| compound | symmetry | theory | result |
|---|---|---|---|
| IrTi3Sr4O12 | No. 83 | r²SCAN | Bader partial charge averaged over Sr sites 1.63 e; Bader partial charge averaged over Ti sites 2.31 e; Bader partial charge averaged over Ir sites 1.84 e; Bader partial charge averaged over O sites -1.28 e |
| IrMo3V4 | No. 123 | r²SCAN | Bader partial charge averaged over V sites 0.84 e; Bader partial charge averaged over Mo sites -0.47 e; Bader partial charge averaged over Ir sites -1.97 e |
| C26H36N2O2 | No. 2 | r2SCAN+rVV10 | Bader partial charge averaged over C sites 0.10 e; Bader partial charge averaged over H sites 0.05 e; Bader partial charge averaged over O sites -1.22 e; Bader partial charge averaged over N sites -1.08 e |
| CuKSbI6 | No. 5 | r2SCAN+U+rVV10 | Bader partial charge averaged over K sites 0.88 e; Bader partial charge averaged over Cu sites 0.38 e; Bader partial charge averaged over Sb sites 1.03 e; Bader partial charge averaged over I sites -0.38 e |
| FeNi12As3 | P4/mmm | r²SCAN | Bader partial charge averaged over Fe sites 0.55 e; Bader partial charge averaged over Ni sites 0.01 e; Bader partial charge averaged over As sites -0.21 e |
| C12H20N6O8S2Zn | No. 12 | r2SCAN+rVV10 | Bader partial charge averaged over Zn sites 1.44 e; Bader partial charge averaged over C sites 0.40 e; Bader partial charge averaged over O sites -0.95 e; Bader partial charge averaged over N sites -0.94 e; Bader partial charge averaged over H sites 0.33 e; Bader partial charge averaged over S sites 0.17 e |
| AcK3As2S8 | No. 15 | r2SCAN+rVV10 | Bader partial charge averaged over K sites 0.85 e; Bader partial charge averaged over Ac sites 2.10 e; Bader partial charge averaged over As sites 1.19 e; Bader partial charge averaged over S sites -0.88 e |
| Pd2Sr3 | No. 127 | r²SCAN | Bader partial charge averaged over Sr sites 1.08 e; Bader partial charge averaged over Pd sites -1.62 e |
| PtSrP2O7 | No. 74 | r²SCAN | Bader partial charge averaged over Sr sites 1.75 e; Bader partial charge averaged over Pt sites 0.93 e; Bader partial charge averaged over P sites 3.86 e; Bader partial charge averaged over O sites -1.49 e |
| CdPbSrO4 | No. 10 | r²SCAN | Bader partial charge averaged over Sr sites 1.59 e; Bader partial charge averaged over Pb sites 2.05 e; Bader partial charge averaged over Cd sites 1.29 e; Bader partial charge averaged over O sites -1.23 e |
| PaCuFrSe3 | No. 63 | r2SCAN+rVV10 | Bader partial charge averaged over Fr sites 0.81 e; Bader partial charge averaged over Cu sites 0.33 e; Bader partial charge averaged over Pa sites 2.07 e; Bader partial charge averaged over Se sites -1.07 e |
| C16H32N4O8S2 | No. 2 | r2SCAN+rVV10 | Bader partial charge averaged over C sites 0.05 e; Bader partial charge averaged over H sites 0.25 e; Bader partial charge averaged over O sites -1.38 e; Bader partial charge averaged over N sites -1.16 e; Bader partial charge averaged over S sites 3.40 e |
| C13H13F3N2O2 | P-1 | r2SCAN+rVV10 | Bader partial charge averaged over C sites 0.36 e; Bader partial charge averaged over H sites 0.11 e; Bader partial charge averaged over O sites -1.20 e; Bader partial charge averaged over N sites -0.84 e; Bader partial charge averaged over F sites -0.68 e |
| BaPd5Ge2 | Immm | r²SCAN | Bader partial charge averaged over Ba sites 1.28 e; Bader partial charge averaged over Pd sites -0.36 e; Bader partial charge averaged over Ge sites 0.25 e |
| Pd7Mg12Sr2 | No. 174 | r²SCAN | Bader partial charge averaged over Sr sites 1.35 e; Bader partial charge averaged over Mg sites 1.44 e; Bader partial charge averaged over Pd sites -2.86 e |
| CuLaSrTe3 | No. 62 | r2SCAN+rVV10 | Bader partial charge averaged over Sr sites 1.50 e; Bader partial charge averaged over La sites 1.71 e; Bader partial charge averaged over Cu sites 0.14 e; Bader partial charge averaged over Te sites -1.12 e |
| CuLuCsTe3 | No. 11 | r2SCAN+rVV10 | Bader partial charge averaged over Cs sites 0.78 e; Bader partial charge averaged over Lu sites 1.77 e; Bader partial charge averaged over Cu sites 0.22 e; Bader partial charge averaged over Te sites -0.92 e |
| C10H6Br2Cl4CuN2 | C2/c | r2SCAN+rVV10 | Bader partial charge averaged over Cu sites 1.03 e; Bader partial charge averaged over C sites 0.24 e; Bader partial charge averaged over N sites -1.30 e; Bader partial charge averaged over H sites 0.14 e; Bader partial charge averaged over Br sites -0.02 e; Bader partial charge averaged over Cl sites -0.40 e |
| Al4CuRhY2 | No. 38 | r²SCAN | Bader partial charge averaged over Y sites 1.61 e; Bader partial charge averaged over Rh sites -3.76 e; Bader partial charge averaged over Cu sites -2.53 e; Bader partial charge averaged over Al sites 0.77 e |
| Li4Ca3Ge2N6 | C2/m | r²SCAN | Bader partial charge averaged over Li sites 0.86 e; Bader partial charge averaged over Ca sites 1.47 e; Bader partial charge averaged over Ge sites 1.85 e; Bader partial charge averaged over N sites -1.93 e |
| PtW | No. 38 | r²SCAN | Bader partial charge averaged over W sites 0.79 e; Bader partial charge averaged over Pt sites -0.79 e |
| CaFe2O4-type In2SrO4 | - | r²SCAN | Bader partial charge averaged over Sr sites 1.59 e; Bader partial charge averaged over In sites 1.91 e; Bader partial charge averaged over O sites -1.35 e |
| Co3TmB2 | No. 191 | r²SCAN | Bader partial charge averaged over Tm sites 1.56 e; Bader partial charge averaged over Co sites -0.21 e; Bader partial charge averaged over B sites -0.47 e |
| BaK8Se6 | No. 121 | r2SCAN+rVV10 | Bader partial charge averaged over K sites 0.78 e; Bader partial charge averaged over Ba sites 1.37 e; Bader partial charge averaged over Se sites -1.26 e |